{"compound": "BiGaFe6", "space_group": "#187", "system": "ferromagnetic configuration", "method": "PBE", "density of states within about 0.2 eV of the Fermi level [states/eV per atom]": 0.652, "spin polarisation near the Fermi level [%]": -8.74, "largest spin moment on one atom [μB]": 2.410}
{"compound": "Co2CrTiSb2", "space_group": "#160", "method": "SevenNet-0 (machine-learned potential)", "elastic constant C44 [GPa]": 37.24}
{"compound": "w-BN", "space_group": "#186", "method": "LDA", "lowest optical phonon at the zone centre (negative if imaginary) [cm⁻¹]": 475.0}
{"compound": "Li4AsH", "space_group": "#88", "method": "PBE", "volume [Å³/atom]": 15.1}
{"compound": "Bi8S9", "space_group": "R-3m", "method": "rev-vdW-DF2", "volume [Å³/atom]": 27.6}
{"compound": "delta-MoN", "space_group": "#186", "system": "uniaxial strain ε = -1% along [0001]", "method": "PBE", "mean transverse strain [%]": 0.318}
{"compound": "AlZn2V", "space_group": "#123", "system": "-1% isotropic strain within the (100) plane", "method": "PBE", "remark": "without LO-TO splitting", "highest zone-center phonon [cm-1]": 335}
{"compound": "CsPbI3", "space_group": "P4/mbm", "system": "on the lattice of CsSnI3", "method": "LAK", "electron effective mass [m_e]": 0.20}
{"compound": "CuPt-type GaAs0.5Sb0.5", "method": "PBE", "density [g/cm³]": 5.175, "mean distance to the nearest neighbour [Å]": 2.549, "lattice constant a [Å]": 4.240, "mean distance from the Ga site to its 4 nearest neighbours [Å]": 2.598}
{"compound": "SnO", "system": "2D form, +2.4% in-plane biaxial strain", "method": "rSCAN", "electron affinity [eV]": 2.48}
{"compound": "SnMgO2", "space_group": "#129", "method": "r²SCAN", "formation energy [eV/atom]": -1.93}
{"compound": "WTa5C2N4", "space_group": "#8", "method": "LDA", "density of states within about 0.4 eV of the Fermi level [states/eV per atom]": 0.149}